Calculations on monoclinic CoSc2RhTe2 (space group Pm, no. 6) with r²SCAN yield a formation energy from the elements of -0.98 eV/atom.